Relaxed structures from a DFT study of NH2 adsorbed on Ir(111) precovered with 2.9 PF3 per nm²

They can include metastable forms and reference structures, such as a clean host or a free molecule. Learned potentials proposed many of the starting structures, and made any amorphous part.

A slab (F9H2Ir96NP3), relaxed in rev-vdW-DF2 with the first 64 atoms held:
111
Lattice="10.9144 0 0 -5.4572 9.4522 0 0 0 27.5" pbc="T T F"
Ir 1.364 0.788 6
Ir 4.093 0.788 6
Ir 6.822 0.788 6
Ir 9.55 0.788 6
Ir 0 3.151 6
Ir 2.729 3.151 6
Ir 5.457 3.151 6
Ir 8.186 3.151 6
Ir -1.364 5.514 6
Ir 1.364 5.514 6
Ir 4.093 5.514 6
Ir 6.822 5.514 6
Ir -2.729 7.877 6
Ir 0 7.877 6
Ir 2.729 7.877 6
Ir 5.457 7.877 6
Ir 0 0 8.228
Ir 2.729 0 8.228
Ir 5.457 0 8.228
Ir 8.186 0 8.228
Ir -1.364 2.363 8.228
Ir 1.364 2.363 8.228
Ir 4.093 2.363 8.228
Ir 6.822 2.363 8.228
Ir -2.729 4.726 8.228
Ir 0 4.726 8.228
Ir 2.729 4.726 8.228
Ir 5.457 4.726 8.228
Ir -4.093 7.089 8.228
Ir -1.364 7.089 8.228
Ir 1.364 7.089 8.228
Ir 4.093 7.089 8.228
Ir 0 1.575 10.456
Ir 2.729 1.575 10.456
Ir 5.457 1.575 10.456
Ir 8.186 1.575 10.456
Ir -1.364 3.938 10.456
Ir 1.364 3.938 10.456
Ir 4.093 3.938 10.456
Ir 6.822 3.938 10.456
Ir -2.729 6.301 10.456
Ir 0 6.301 10.456
Ir 2.729 6.301 10.456
Ir 5.457 6.301 10.456
Ir -4.093 8.665 10.456
Ir -1.364 8.665 10.456
Ir 1.364 8.665 10.456
Ir 4.093 8.665 10.456
Ir 1.364 0.788 12.684
Ir 4.093 0.788 12.684
Ir 6.822 0.788 12.684
Ir 9.55 0.788 12.684
Ir 0 3.151 12.684
Ir 2.729 3.151 12.684
Ir 5.457 3.151 12.684
Ir 8.186 3.151 12.684
Ir -1.364 5.514 12.684
Ir 1.364 5.514 12.684
Ir 4.093 5.514 12.684
Ir 6.822 5.514 12.684
Ir -2.729 7.877 12.684
Ir 0 7.877 12.684
Ir 2.729 7.877 12.684
Ir 5.457 7.877 12.684
Ir 0.016 0.001 14.923
Ir 8.195 -0.001 14.903
Ir 1.353 2.344 14.923
Ir -1.357 2.361 14.892
Ir 4.092 2.364 14.918
Ir 6.839 2.354 14.916
Ir -2.731 4.731 14.885
Ir 0.015 4.736 14.898
Ir 2.738 4.707 14.901
Ir 5.449 4.708 14.904
Ir -4.09 7.096 14.905
Ir -1.354 7.088 14.904
Ir 1.357 7.073 14.908
Ir 4.098 7.078 14.878
Ir -2.737 9.442 14.915
Ir 0 9.446 14.895
Ir -1.372 3.993 17.029
Ir 4.081 8.591 17.037
Ir 5.494 1.546 17.071
Ir 2.728 1.569 17.071
Ir 1.367 3.921 17.063
Ir 6.846 3.939 17.068
Ir -2.725 6.279 17.061
Ir 2.754 6.297 17.063
Ir 5.464 6.287 17.059
Ir -1.338 8.684 17.071
Ir 1.379 8.668 17.069
Ir -0.018 1.606 17.173
Ir 8.2 1.577 17.186
Ir 4.105 3.926 17.305
Ir 0.018 6.307 17.312
Ir -4.082 8.648 17.306
N 9.544 1.584 18.782
H 9.551 0.752 19.379
H -1.39 2.428 19.363
P 4.126 3.91 19.457
P 0.044 6.298 19.46
P -4.034 8.562 19.452
F 5.104 2.939 20.216
F 2.812 3.542 20.242
F -0.646 5.113 20.243
F 4.485 5.229 20.238
F 1.423 6.275 20.221
F -3.578 7.246 20.184
F 2.311 0.128 20.259
F -0.609 7.487 20.257
F 5.538 8.777 20.269

A slab (F9H2Ir96NP3), relaxed in rev-vdW-DF2 with the first 64 atoms held:
111
Lattice="10.9144 0 0 -5.4572 9.4522 0 0 0 27.5" pbc="T T F"
Ir 1.364 0.788 6
Ir 4.093 0.788 6
Ir 6.822 0.788 6
Ir 9.55 0.788 6
Ir 0 3.151 6
Ir 2.729 3.151 6
Ir 5.457 3.151 6
Ir 8.186 3.151 6
Ir -1.364 5.514 6
Ir 1.364 5.514 6
Ir 4.093 5.514 6
Ir 6.822 5.514 6
Ir -2.729 7.877 6
Ir 0 7.877 6
Ir 2.729 7.877 6
Ir 5.457 7.877 6
Ir 0 0 8.228
Ir 2.729 0 8.228
Ir 5.457 0 8.228
Ir 8.186 0 8.228
Ir -1.364 2.363 8.228
Ir 1.364 2.363 8.228
Ir 4.093 2.363 8.228
Ir 6.822 2.363 8.228
Ir -2.729 4.726 8.228
Ir 0 4.726 8.228
Ir 2.729 4.726 8.228
Ir 5.457 4.726 8.228
Ir -4.093 7.089 8.228
Ir -1.364 7.089 8.228
Ir 1.364 7.089 8.228
Ir 4.093 7.089 8.228
Ir 0 1.575 10.456
Ir 2.729 1.575 10.456
Ir 5.457 1.575 10.456
Ir 8.186 1.575 10.456
Ir -1.364 3.938 10.456
Ir 1.364 3.938 10.456
Ir 4.093 3.938 10.456
Ir 6.822 3.938 10.456
Ir -2.729 6.301 10.456
Ir 0 6.301 10.456
Ir 2.729 6.301 10.456
Ir 5.457 6.301 10.456
Ir -4.093 8.665 10.456
Ir -1.364 8.665 10.456
Ir 1.364 8.665 10.456
Ir 4.093 8.665 10.456
Ir 1.364 0.788 12.684
Ir 4.093 0.788 12.684
Ir 6.822 0.788 12.684
Ir 9.55 0.788 12.684
Ir 0 3.151 12.684
Ir 2.729 3.151 12.684
Ir 5.457 3.151 12.684
Ir 8.186 3.151 12.684
Ir -1.364 5.514 12.684
Ir 1.364 5.514 12.684
Ir 4.093 5.514 12.684
Ir 6.822 5.514 12.684
Ir -2.729 7.877 12.684
Ir 0 7.877 12.684
Ir 2.729 7.877 12.684
Ir 5.457 7.877 12.684
Ir 1.355 2.337 14.917
Ir 6.84 2.341 14.919
Ir 9.553 2.349 14.891
Ir 4.098 2.36 14.926
Ir 0.019 4.726 14.885
Ir 2.744 4.709 14.903
Ir 5.449 4.709 14.904
Ir 8.176 4.726 14.886
Ir -4.093 7.094 14.904
Ir -1.359 7.099 14.881
Ir 1.374 7.098 14.906
Ir 4.099 7.083 14.871
Ir -5.446 9.448 14.925
Ir -2.735 9.445 14.915
Ir 0.012 9.447 14.911
Ir 2.726 9.446 14.931
Ir -1.354 4.004 17.036
Ir 4.111 8.577 17.04
Ir 2.722 1.57 17.07
Ir 5.481 1.567 17.071
Ir 1.356 3.937 17.064
Ir 6.855 3.942 17.066
Ir -2.703 6.281 17.058
Ir 0.001 6.287 17.061
Ir 2.744 6.284 17.066
Ir 5.463 6.283 17.066
Ir -1.349 8.65 17.071
Ir -0.009 1.605 17.173
Ir 8.214 1.602 17.17
Ir 4.104 3.925 17.304
Ir -4.074 8.641 17.313
Ir 1.375 8.645 17.307
N 9.558 1.587 18.776
H 9.567 0.758 19.377
H -1.361 2.433 19.354
P 4.115 3.952 19.456
P -3.961 8.539 19.455
P 1.275 8.598 19.451
F 5.922 0.252 20.225
F 3.101 3.046 20.248
F 5.421 3.541 20.231
F 3.833 5.302 20.216
F -3.632 7.174 20.164
F 0.688 7.343 20.194
F -2.929 9.437 20.23
F 2.617 8.716 20.283
F 5.678 8.905 20.32

A slab (F9H2Ir96NP3), relaxed in rev-vdW-DF2 with the first 64 atoms held:
111
Lattice="10.9144 0 0 -5.4572 9.4522 0 0 0 27.5" pbc="T T F"
Ir 1.364 0.788 6
Ir 4.093 0.788 6
Ir 6.822 0.788 6
Ir 9.55 0.788 6
Ir 0 3.151 6
Ir 2.729 3.151 6
Ir 5.457 3.151 6
Ir 8.186 3.151 6
Ir -1.364 5.514 6
Ir 1.364 5.514 6
Ir 4.093 5.514 6
Ir 6.822 5.514 6
Ir -2.729 7.877 6
Ir 0 7.877 6
Ir 2.729 7.877 6
Ir 5.457 7.877 6
Ir 0 0 8.228
Ir 2.729 0 8.228
Ir 5.457 0 8.228
Ir 8.186 0 8.228
Ir -1.364 2.363 8.228
Ir 1.364 2.363 8.228
Ir 4.093 2.363 8.228
Ir 6.822 2.363 8.228
Ir -2.729 4.726 8.228
Ir 0 4.726 8.228
Ir 2.729 4.726 8.228
Ir 5.457 4.726 8.228
Ir -4.093 7.089 8.228
Ir -1.364 7.089 8.228
Ir 1.364 7.089 8.228
Ir 4.093 7.089 8.228
Ir 0 1.575 10.456
Ir 2.729 1.575 10.456
Ir 5.457 1.575 10.456
Ir 8.186 1.575 10.456
Ir -1.364 3.938 10.456
Ir 1.364 3.938 10.456
Ir 4.093 3.938 10.456
Ir 6.822 3.938 10.456
Ir -2.729 6.301 10.456
Ir 0 6.301 10.456
Ir 2.729 6.301 10.456
Ir 5.457 6.301 10.456
Ir -4.093 8.665 10.456
Ir -1.364 8.665 10.456
Ir 1.364 8.665 10.456
Ir 4.093 8.665 10.456
Ir 1.364 0.788 12.684
Ir 4.093 0.788 12.684
Ir 6.822 0.788 12.684
Ir 9.55 0.788 12.684
Ir 0 3.151 12.684
Ir 2.729 3.151 12.684
Ir 5.457 3.151 12.684
Ir 8.186 3.151 12.684
Ir -1.364 5.514 12.684
Ir 1.364 5.514 12.684
Ir 4.093 5.514 12.684
Ir 6.822 5.514 12.684
Ir -2.729 7.877 12.684
Ir 0 7.877 12.684
Ir 2.729 7.877 12.684
Ir 5.457 7.877 12.684
Ir 2.734 0.009 14.914
Ir 10.911 -0.001 14.886
Ir -1.358 2.382 14.927
Ir 1.377 2.35 14.895
Ir 4.092 2.351 14.909
Ir 6.821 2.363 14.898
Ir -2.723 4.726 14.894
Ir 0.007 4.726 14.893
Ir 2.74 4.731 14.882
Ir 5.46 4.739 14.91
Ir -1.354 7.09 14.9
Ir 4.093 7.089 14.906
Ir 6.81 7.087 14.891
Ir 0.008 9.441 14.909
Ir 2.719 9.442 14.912
Ir 1.351 7.089 14.952
Ir 1.432 3.912 17.035
Ir -2.758 6.328 17.026
Ir -0.005 1.56 17.069
Ir 5.489 1.582 17.069
Ir 8.206 1.599 17.069
Ir 4.108 3.931 17.064
Ir 6.835 3.918 17.076
Ir 2.743 6.267 17.069
Ir -1.368 8.644 17.069
Ir -4.101 8.665 17.06
Ir 4.111 8.68 17.067
Ir -1.342 3.934 17.183
Ir -0.003 6.249 17.16
Ir 2.74 1.558 17.307
Ir 5.457 6.298 17.313
Ir 1.371 8.661 17.297
N -0.696 5.106 18.793
H 0.027 4.68 19.383
H -1.424 5.524 19.38
P 1.362 8.624 19.449
P 2.72 1.598 19.456
P 5.51 6.29 19.46
F 4.036 1.948 20.244
F 1.756 2.599 20.208
F 6.875 5.998 20.204
F 2.022 7.406 20.205
F -0.014 8.612 20.221
F 2.333 0.297 20.252
F 7.51 0.326 20.261
F 4.619 5.267 20.258
F 5.118 7.589 20.256

A slab (F9H2Ir96NP3), relaxed in rev-vdW-DF2 with the first 64 atoms held:
111
Lattice="10.9144 0 0 -5.4572 9.4522 0 0 0 27.5" pbc="T T F"
Ir 1.364 0.788 6
Ir 4.093 0.788 6
Ir 6.822 0.788 6
Ir 9.55 0.788 6
Ir 0 3.151 6
Ir 2.729 3.151 6
Ir 5.457 3.151 6
Ir 8.186 3.151 6
Ir -1.364 5.514 6
Ir 1.364 5.514 6
Ir 4.093 5.514 6
Ir 6.822 5.514 6
Ir -2.729 7.877 6
Ir 0 7.877 6
Ir 2.729 7.877 6
Ir 5.457 7.877 6
Ir 0 0 8.228
Ir 2.729 0 8.228
Ir 5.457 0 8.228
Ir 8.186 0 8.228
Ir -1.364 2.363 8.228
Ir 1.364 2.363 8.228
Ir 4.093 2.363 8.228
Ir 6.822 2.363 8.228
Ir -2.729 4.726 8.228
Ir 0 4.726 8.228
Ir 2.729 4.726 8.228
Ir 5.457 4.726 8.228
Ir -4.093 7.089 8.228
Ir -1.364 7.089 8.228
Ir 1.364 7.089 8.228
Ir 4.093 7.089 8.228
Ir 0 1.575 10.456
Ir 2.729 1.575 10.456
Ir 5.457 1.575 10.456
Ir 8.186 1.575 10.456
Ir -1.364 3.938 10.456
Ir 1.364 3.938 10.456
Ir 4.093 3.938 10.456
Ir 6.822 3.938 10.456
Ir -2.729 6.301 10.456
Ir 0 6.301 10.456
Ir 2.729 6.301 10.456
Ir 5.457 6.301 10.456
Ir -4.093 8.665 10.456
Ir -1.364 8.665 10.456
Ir 1.364 8.665 10.456
Ir 4.093 8.665 10.456
Ir 1.364 0.788 12.684
Ir 4.093 0.788 12.684
Ir 6.822 0.788 12.684
Ir 9.55 0.788 12.684
Ir 0 3.151 12.684
Ir 2.729 3.151 12.684
Ir 5.457 3.151 12.684
Ir 8.186 3.151 12.684
Ir -1.364 5.514 12.684
Ir 1.364 5.514 12.684
Ir 4.093 5.514 12.684
Ir 6.822 5.514 12.684
Ir -2.729 7.877 12.684
Ir 0 7.877 12.684
Ir 2.729 7.877 12.684
Ir 5.457 7.877 12.684
Ir 0 0.017 14.903
Ir 8.181 0.011 14.902
Ir 1.352 2.345 14.903
Ir -1.357 2.382 14.943
Ir 4.101 2.353 14.885
Ir 6.829 2.374 14.915
Ir -0.004 4.72 14.891
Ir 2.735 4.723 14.884
Ir 5.471 4.718 14.901
Ir 8.187 4.712 14.93
Ir -4.086 7.088 14.878
Ir -1.358 7.092 14.925
Ir 1.336 7.078 14.919
Ir 4.093 7.095 14.887
Ir -2.723 9.447 14.902
Ir -0.009 9.443 14.907
Ir 1.448 3.913 17.032
Ir -2.794 6.332 17.039
Ir 2.751 1.581 17.061
Ir 5.462 1.566 17.062
Ir 8.182 1.552 17.072
Ir 4.088 3.934 17.06
Ir 2.75 6.298 17.073
Ir 5.443 6.32 17.063
Ir -4.098 8.64 17.06
Ir 1.39 8.648 17.068
Ir 4.083 8.643 17.066
Ir -1.322 3.965 17.154
Ir 0.041 6.262 17.163
Ir 0.008 1.555 17.302
Ir 6.814 3.935 17.315
Ir -1.359 8.668 17.313
N -0.654 5.128 18.777
P -0.014 1.486 19.449
H 0.078 4.71 19.361
H -1.377 5.538 19.375
P 6.634 3.875 19.456
P -1.3 8.75 19.456
F 0.577 0.249 20.218
F 3.568 0.539 20.224
F 9.53 1.579 20.22
F 6.572 2.49 20.2
F 5.4 4.549 20.162
F 0.08 8.673 20.208
F 0.742 2.618 20.259
F -2.042 7.621 20.283
F 7.757 4.538 20.354

A slab (F9H2Ir96NP3), relaxed in rev-vdW-DF2 with the first 64 atoms held:
111
Lattice="10.9144 0 0 -5.4572 9.4522 0 0 0 27.5" pbc="T T F"
Ir 1.364 0.788 6
Ir 4.093 0.788 6
Ir 6.822 0.788 6
Ir 9.55 0.788 6
Ir 0 3.151 6
Ir 2.729 3.151 6
Ir 5.457 3.151 6
Ir 8.186 3.151 6
Ir -1.364 5.514 6
Ir 1.364 5.514 6
Ir 4.093 5.514 6
Ir 6.822 5.514 6
Ir -2.729 7.877 6
Ir 0 7.877 6
Ir 2.729 7.877 6
Ir 5.457 7.877 6
Ir 0 0 8.228
Ir 2.729 0 8.228
Ir 5.457 0 8.228
Ir 8.186 0 8.228
Ir -1.364 2.363 8.228
Ir 1.364 2.363 8.228
Ir 4.093 2.363 8.228
Ir 6.822 2.363 8.228
Ir -2.729 4.726 8.228
Ir 0 4.726 8.228
Ir 2.729 4.726 8.228
Ir 5.457 4.726 8.228
Ir -4.093 7.089 8.228
Ir -1.364 7.089 8.228
Ir 1.364 7.089 8.228
Ir 4.093 7.089 8.228
Ir 0 1.575 10.456
Ir 2.729 1.575 10.456
Ir 5.457 1.575 10.456
Ir 8.186 1.575 10.456
Ir -1.364 3.938 10.456
Ir 1.364 3.938 10.456
Ir 4.093 3.938 10.456
Ir 6.822 3.938 10.456
Ir -2.729 6.301 10.456
Ir 0 6.301 10.456
Ir 2.729 6.301 10.456
Ir 5.457 6.301 10.456
Ir -4.093 8.665 10.456
Ir -1.364 8.665 10.456
Ir 1.364 8.665 10.456
Ir 4.093 8.665 10.456
Ir 1.364 0.788 12.684
Ir 4.093 0.788 12.684
Ir 6.822 0.788 12.684
Ir 9.55 0.788 12.684
Ir 0 3.151 12.684
Ir 2.729 3.151 12.684
Ir 5.457 3.151 12.684
Ir 8.186 3.151 12.684
Ir -1.364 5.514 12.684
Ir 1.364 5.514 12.684
Ir 4.093 5.514 12.684
Ir 6.822 5.514 12.684
Ir -2.729 7.877 12.684
Ir 0 7.877 12.684
Ir 2.729 7.877 12.684
Ir 5.457 7.877 12.684
Ir 0.008 0.007 14.893
Ir 2.73 0.015 14.905
Ir 5.463 0.006 14.893
Ir 8.191 0.005 14.9
Ir 1.363 2.344 14.943
Ir -1.365 2.365 14.891
Ir 4.09 2.356 14.921
Ir 6.838 2.367 14.946
Ir 0.013 4.717 14.889
Ir 2.738 4.723 14.911
Ir 5.461 4.703 14.904
Ir 8.172 4.712 14.895
Ir -1.361 7.09 14.894
Ir 1.381 7.082 14.903
Ir 4.085 7.07 14.889
Ir 6.822 7.084 14.891
Ir -1.343 4 17.044
Ir 4.115 8.606 17.018
Ir 5.484 1.544 17.073
Ir 1.352 3.947 17.067
Ir 4.095 3.925 17.069
Ir -2.716 6.316 17.059
Ir -0.008 6.303 17.062
Ir 5.475 6.306 17.059
Ir -4.09 8.633 17.06
Ir -1.347 8.638 17.076
Ir 1.356 8.669 17.072
Ir -0.032 1.581 17.163
Ir 8.218 1.551 17.172
Ir 2.738 1.556 17.294
Ir 6.829 3.946 17.317
Ir 2.727 6.29 17.306
N 9.558 1.506 18.785
H 9.574 0.655 19.357
P 2.681 1.465 19.446
H 9.544 2.332 19.391
P 6.817 4.098 19.46
P 2.71 6.378 19.454
F 1.627 0.531 20.157
F 3.946 0.991 20.248
F 6.552 5.479 20.162
F 1.371 6.114 20.235
F 3.113 7.724 20.18
F 2.375 2.773 20.267
F 5.811 3.229 20.3
F 8.126 3.725 20.276
F 3.635 5.417 20.286

A slab (F9Ir96P3), relaxed in rev-vdW-DF2 with the first 64 atoms held:
108
Lattice="10.9144 0 0 -5.4572 9.4522 0 0 0 27.5" pbc="T T F"
Ir 1.364 0.788 6
Ir 4.093 0.788 6
Ir 6.822 0.788 6
Ir 9.55 0.788 6
Ir 0 3.151 6
Ir 2.729 3.151 6
Ir 5.457 3.151 6
Ir 8.186 3.151 6
Ir -1.364 5.514 6
Ir 1.364 5.514 6
Ir 4.093 5.514 6
Ir 6.822 5.514 6
Ir -2.729 7.877 6
Ir 0 7.877 6
Ir 2.729 7.877 6
Ir 5.457 7.877 6
Ir 0 0 8.228
Ir 2.729 0 8.228
Ir 5.457 0 8.228
Ir 8.186 0 8.228
Ir -1.364 2.363 8.228
Ir 1.364 2.363 8.228
Ir 4.093 2.363 8.228
Ir 6.822 2.363 8.228
Ir -2.729 4.726 8.228
Ir 0 4.726 8.228
Ir 2.729 4.726 8.228
Ir 5.457 4.726 8.228
Ir -4.093 7.089 8.228
Ir -1.364 7.089 8.228
Ir 1.364 7.089 8.228
Ir 4.093 7.089 8.228
Ir 0 1.575 10.456
Ir 2.729 1.575 10.456
Ir 5.457 1.575 10.456
Ir 8.186 1.575 10.456
Ir -1.364 3.938 10.456
Ir 1.364 3.938 10.456
Ir 4.093 3.938 10.456
Ir 6.822 3.938 10.456
Ir -2.729 6.301 10.456
Ir 0 6.301 10.456
Ir 2.729 6.301 10.456
Ir 5.457 6.301 10.456
Ir -4.093 8.665 10.456
Ir -1.364 8.665 10.456
Ir 1.364 8.665 10.456
Ir 4.093 8.665 10.456
Ir 1.364 0.788 12.684
Ir 4.093 0.788 12.684
Ir 6.822 0.788 12.684
Ir 9.55 0.788 12.684
Ir 0 3.151 12.684
Ir 2.729 3.151 12.684
Ir 5.457 3.151 12.684
Ir 8.186 3.151 12.684
Ir -1.364 5.514 12.684
Ir 1.364 5.514 12.684
Ir 4.093 5.514 12.684
Ir 6.822 5.514 12.684
Ir -2.729 7.877 12.684
Ir 0 7.877 12.684
Ir 2.729 7.877 12.684
Ir 5.457 7.877 12.684
Ir -1.355 2.362 14.896
Ir 1.375 2.362 14.893
Ir 4.094 2.372 14.91
Ir 6.818 2.365 14.887
Ir -2.727 4.733 14.898
Ir 0.01 4.739 14.911
Ir 2.737 4.721 14.908
Ir 5.45 4.72 14.911
Ir -4.086 7.097 14.914
Ir -1.354 7.083 14.909
Ir 1.358 7.075 14.91
Ir 4.1 7.08 14.893
Ir -5.44 9.443 14.908
Ir -2.732 9.443 14.915
Ir -0.005 9.447 14.898
Ir 2.734 9.443 14.895
Ir -0.002 1.588 17.071
Ir 2.733 1.576 17.066
Ir 5.487 1.554 17.068
Ir 8.192 1.57 17.078
Ir -1.365 3.913 17.065
Ir 1.365 3.911 17.07
Ir 6.854 3.924 17.071
Ir -2.725 6.27 17.07
Ir 2.757 6.312 17.068
Ir 5.463 6.299 17.066
Ir -1.339 8.68 17.069
Ir 1.384 8.676 17.068
Ir 4.08 8.66 17.067
Ir 4.107 3.931 17.308
Ir 0.009 6.297 17.298
Ir -4.087 8.662 17.295
P 4.12 3.913 19.462
P 0.032 6.31 19.454
P -4.096 8.652 19.452
F 2.305 0.188 20.227
F 5.067 2.913 20.217
F 2.792 3.584 20.236
F -0.633 5.124 20.24
F 4.515 5.221 20.238
F 1.411 6.33 20.209
F -3.715 7.332 20.215
F -0.652 7.499 20.223
F 5.485 8.97 20.218
